an O vacancy with added N near the interface of amorphous Al2O3 on amorphous InGaZnO4, 0.7 Å into the amorphous InGaZnO4 from interface 2 by TASK (remark: one site in one model; shallow levels aren't counted; the passivant doesn't stay bonded at the defect; includes a wider rearrangement of the stack; a more oxidized form may be more stable; its depth differs with its charge) → stable charge with the Fermi level at the VBM of amorphous InGaZnO4 5 e
bare Si(100), with buckled dimers (p(2×2)), band of the antisymmetric deformation of CH3 bonded to C (mixed with the antisymmetric deformation of CH3 bonded to N; scissor of CH2 bonded to C and N; 8 modes per cell) at the reacting site after the step Hf(NEtMe)4 → Hf(NEtMe)3* + NEtMe*, 1.2 nm² cell by DFT-PBEsol (remark: not checked against measurements; the product may have lower forms) → infrared intensity (per cell, field normal to the surface) 2.7 km/mol
gaseous InHMe2, name: hydridodimethylindium by G0W0@ωB97X-D3(BJ)//ωB97X-D3(BJ) → binding energy of occupied level 1 (counted from the highest, with levels of like energy grouped) 9.5 eV
the reaction Si2H6* → 2 SiH3* on Si-terminated tetragonal WSi2(112) precovered with 4.0 N(CH3)2 per nm², 1.24 nm² cell by harmonic transition-state theory on rev-vdW-DF2 (remark: this method missed its lab check on clean surfaces' barriers; DFT didn't follow the whole path) → log10 of the forward rate constant in s⁻¹ (200 °C) -2.4, log10 of the forward rate constant in s⁻¹ (300 °C) -0.2, log10 of the forward rate constant in s⁻¹ (400 °C) 1.3, log10 of the backward rate constant in s⁻¹ (300 °C, per site at unit coverages) -3.6, log10 of the reaction probability per collision from the gas (300 °C, if the layer doesn't block it) -12.9
bare rutile TiO2(110), ordered monolayer of the thiol C11H24S (R-SH → RS* + H*, R = undecyl, H* on a surface anion) by BEEF-vdW on rev-vdW-DF2 geometries (remark: not checked against measurements; sensitive to the slab's thickness; a small difference, which magnifies errors; at one density or more, not every molecule is bonded to the surface; at one density or more, protons moved, so the layer isn't quite the equation's product) → reaction energy per added molecule (on going from 3.49 to 5.23 per nm², negative if favourable) -1.2 eV
a shorted capacitor of wurtzite Al0.67Sc0.33N (0001) between Pt(111) electrodes, 8 cation planes thick, ordered alloy with zigzag chains of the rarer cation, fcc Pt strained to fit the film, abrupt single-domain model, with Ti in place of the metal of the electrode's first plane at its top interface, polarized away from the top interface by LDA on r2SCAN+rVV10 geometries (remark: the same calculation in HSE06 missed its lab check; an electrode reconstructed) → electron barrier (interface that the polarization points away from) 0.40 eV, electron barrier (interface that the polarization points toward) 1.90 eV, hole barrier (interface that the polarization points away from) 2.48 eV, hole barrier (interface that the polarization points toward) 0.99 eV
amorphous Nb2O5, reaction Nb-O + HF → Nb-F + H-O of one molecule with one Nb-O bond, at one 1.83 Å bond picked as typical, with the attacked Nb bonded to 5 O, and the leaving O to 2 Nb at an angle of 136° to the bond, at the transition state by r2SCAN+rVV10 (remark: a learned potential made the glass; other bonds change too; the attacked bond doesn't fully break; a higher saddle may lie on the way) → imaginary wavenumber with the rest of the glass held still 1206 cm-1, distance from the attacked Nb to the leaving O 2.02 Å, distance from the attacked Nb to the molecule's F 2.20 Å, distance from the molecule's F to the transferred H 2.37 Å, distance from the leaving O to the transferred H 1.31 Å
SiO2 on Si(001), Si dangling bond (backed by three Si, a centre of the Pb family) near the interface, 0.9 Å into the Si from interface 1, total charge 0, reaction: Si-Cl + H2O → Si-OH + HCl by r2SCAN + harmonic transition-state theory (remark: one path at one site in one model; only H's modes are counted; no tunnelling; not checked against measurements) → kinetic isotope effect on the forward rate, hydrogen over deuterium (at 125 °C) 3.1, kinetic isotope effect on the forward rate, hydrogen over deuterium (at 400 °C) 2.1
excess fluorine atom in a-Ru70Ta30, averaged over structural models by DFT (r2SCAN) (remark: not checked against measurements; the glass itself settled at a site, which makes this unsure; a most stable site has a host atom moved to another place, and a lower one may have been missed; an unconverged hop may be higher; a learned potential made the glass) → zero-point correction to the activation energy of diffusion -0.01 eV
beta-Si3N4, defect pair of an Al substitutional on Si and an Al substitutional on Si (AlSi–AlSi), lowest-energy configuration for each charge state by DFT (r2SCAN) (remark: not checked against measurements) → relaxation volume (charge -1, Fermi level at the valence band top) 9.5 Å³, relaxation volume (charge -1, Fermi level at the conduction band bottom) 7.2 Å³
substitutional S on Co sites at the Σ11 (113)[1-10] symmetric tilt grain boundary of fluorite-type CoSi2, 1 solute atom per 0.94 nm² by RPBE (remark: not checked against measurements; the solute relaxes over 1 Å off that site) → segregation energy from a substitutional site in bulk CoSi2 (negative if bound) (most stable site) -0.72 eV
amorphous Ga-Zn-O with Ga:Zn = 2:1, O atom (bonded to 3 Ga; 3.11 Å from the defect) at an O vacancy holding two H (charge +2; as one H on metal and a hydroxyl; the missing O was bonded to 2 Ga and 2 Zn; nearest metals Ga at 1.7 Å, Ga at 2.3 Å, Zn at 2.4 Å, Zn at 2.5 Å and Ga at 3.5 Å) by LAK on r2SCAN geometries (remark: such values missed their lab check; a learned potential made the glass; the sign means little, as η is near 1) → quadrupole coupling C_Q of ¹⁷O 3.64 MHz